First-principles data

According to PBEsol on HSE06 geometries, a substitutional In atom adjacent to a Fe interstitial in Si-I (charge 0, spin 3/2, about C2v symmetry, nucleus: Si with 4 Si at 2.34 to 2.41 Å and 1 Fe at 2.78 Å, 2.78 Å from the atom with the most spin, mean of 4 alike) has an atomic spin population (Voronoi partitioning) of 0.002 electrons. At the PBEsol on HSE06 geometries level, a Zn atom occupying a Si lattice site in 4H-SiC (space group P6₃mc) (4H polytype, charge +1, spin 3/2, on the hexagonal site of Si, about C3v symmetry, nucleus: Si with 4 C at 1.87 to 1.88 Å, 1.87 Å from the atom with the most spin, mean of 3 alike) shows an atomic spin population (Voronoi partitioning) of 0.011 electrons. At the PBEsol on HSE06 geometries level, a Mo atom occupying a Hf lattice site in monoclinic HfO₂ (charge -1, spin 3/2, about C1 symmetry, nucleus: Mo with 6 O at 2.02 to 2.24 Å, part of the defect and with the most spin) shows an atomic spin population (Voronoi partitioning) of 2.289 electrons. According to DD-PBE0 on HSE06 geometries, a Ge atom occupying a Si lattice site adjacent to a P atom occupying a Si lattice site in alpha-quartz SiO₂ (space group P3₂21) (charge 0, spin 1/2, about C1 symmetry, nucleus: Si with 4 O at 1.60 to 1.62 Å, 3.19 Å from the atom with the most spin) (remark: this charge is never the stable one) has an atomic spin population (Voronoi partitioning) of 0.006 electrons. According to DD-PBE0 on HSE06 geometries, a C atom occupying a Si lattice site adjacent to a H interstitial in beta-Si₃N₄ (charge 0, spin 1/2, about Cs symmetry, nucleus: Si with 4 N at 1.72 to 1.77 Å, 2.79 Å from the atom with the most spin, mean of 2 alike) (remark: this charge is never the stable one) has an atomic spin population (Voronoi partitioning) of 0.012 electrons.